Within r2SCAN+rVV10, the CuZn(110)/polar orthorhombic hafnia-type ZrO2(210) interface (remark: this method failed a lab check: a work of adhesion's change between two substrates) is found to have a work of separation of 1.08 J/m², a work of adhesion (at most twice the metal's surface energy) of 1.08 J/m² and a contact angle of 109 degrees.
Within r2SCAN+rVV10, Ca3WO6(10-1) with a LuPd(110) overlayer (remark: this method failed a lab check: work of separation) is found to have a work of separation of 2.20 J/m².
Within r2SCAN+rVV10, InGaN2(010) [wurtzite (10-10)] with a hexagonal BN(0001) overlayer is found to have a work of separation of 0.55 J/m², a shortest distance across of 1.69 Å and an interface dipole of 0.00 eV.
Within r2SCAN+rVV10, AgScSe2(10-14) with a SrTiO3(100) overlayer is found to have a work of separation of 0.96 J/m², a shortest distance across of 2.18 Å and an interface dipole of -0.99 eV.
the La(111)/MoO2(010) interface was studied in r2SCAN+rVV10 (remark: this method failed its lab check), where its work of separation equals 3.02 J/m², its work of adhesion (at most twice the metal's surface energy) equals 1.70 J/m² and its contact angle equals 0 degrees.
Ag(111) on NaCl(001) (rock salt structure) was studied in r2SCAN+rVV10 (remark: this method failed a lab check: a work of adhesion's change between two substrates), where its work of separation equals 0.37 J/m², its work of adhesion (at most twice the metal's surface energy) equals 0.37 J/m² and its contact angle equals 134 degrees.
ScAlN2(010) [wurtzite (10-10)] with a K2PtCl4(111) overlayer was studied in r2SCAN+rVV10, where its work of separation equals 1.28 J/m², its shortest distance across equals 2.06 Å and its interface dipole equals 0.53 eV.
ZnAl2S4(100) with a Si2CN4(100) overlayer was studied in r2SCAN+rVV10, where its work of separation equals 1.22 J/m², its shortest distance across equals 1.84 Å and its interface dipole equals -0.62 eV.
Ti5Si4(001) with a NbO(100) overlayer was studied in r2SCAN+rVV10, where its work of separation equals 3.72 J/m², its shortest distance across equals 2.08 Å and its contact potential equals -0.13 eV.
PbS(110) with a Ta2Se3(10-1) overlayer was studied in r2SCAN+rVV10 (remark: this method failed a lab check: work of separation), where its work of separation equals 0.39 J/m².
Within r2SCAN+rVV10, WSe2(0001) with a CaF2(111) overlayer is found to have a work of separation of 0.25 J/m², a shortest distance across of 3.07 Å and an interface dipole of 0.18 eV.
rhombohedral GeTe(11-20) with a SiC(110) [F-43m] overlayer was studied in r2SCAN+rVV10, where its work of separation equals 2.14 J/m², its shortest distance across equals 2.02 Å and its interface dipole equals 0.67 eV.
Sb(0001) on LaPO4(001) (monazite structure) was studied in r2SCAN+rVV10 (remark: this method failed a lab check: a work of adhesion's change between two substrates), where its work of separation equals 0.31 J/m² and its work of adhesion (at most twice the metal's surface energy) equals 0.31 J/m².
Fm-3m Al(111) on Pnma SrCaGe(001) was studied in r2SCAN+rVV10 (remark: this method failed a lab check: work of separation), where its work of separation equals 1.22 J/m².
SrMg2N2(0001) with a Ga4GeO8(001) overlayer was studied in r2SCAN+rVV10, where its work of separation equals 1.24 J/m², its shortest distance across equals 1.93 Å and its interface dipole equals 1.92 eV.
Within r2SCAN+rVV10, NaLuS2(0001) with an Y2Si2O7(110) overlayer is found to have a work of separation of 0.64 J/m², a shortest distance across of 2.13 Å and an interface dipole of 2.41 eV.
NbO(100) with a HgIn(11-20) overlayer was studied in r2SCAN+rVV10, where its work of separation equals 2.44 J/m², its shortest distance across equals 2.84 Å and its contact potential equals 0.61 eV.
Within r2SCAN+rVV10, the Ag(001)/C-terminated WC(0001) interface is found to have a work of separation of 2.80 J/m², a work of adhesion (at most twice the metal's surface energy) of 2.59 J/m², a contact angle of 0 degrees and a spacing of 1.69 Å.
CuBS2(101) with a rhombohedral Ga2O3(01-12) overlayer was studied in r2SCAN+rVV10, where its work of separation equals 0.94 J/m², its shortest distance across equals 1.36 Å and its interface dipole equals -0.47 eV.
Within r2SCAN+rVV10, Pt(111) on LiNbO3(11−20) (lithium niobate structure) (remark: this method failed a lab check: a work of adhesion's change between two substrates) is found to have a work of separation of 1.23 J/m², a work of adhesion (at most twice the metal's surface energy) of 1.23 J/m² and a contact angle of 114 degrees.
PbSe(110) with a TiSi2(010) [Fddd] overlayer was studied in r2SCAN+rVV10 (remark: this method failed a lab check: work of separation), where its work of separation equals 1.10 J/m².
Pm-3m LiTl(111) on P4/nmm LaOF(101) was studied in r2SCAN+rVV10 (remark: this method failed a lab check: work of separation), where its work of separation equals 0.78 J/m².
Within r2SCAN+rVV10, ScN(100) with an AlN(10-10) overlayer is found to have a work of separation of 1.59 J/m², a shortest distance across of 2.01 Å and an interface dipole of 0.92 eV.
Within r2SCAN+rVV10, the W(110)/N-terminated Ta2N(−12−11) interface is found to have a work of separation of 4.46 J/m², a work of adhesion (at most twice the metal's surface energy) of 4.46 J/m², a contact angle of 82 degrees and a spacing of 1.34 Å.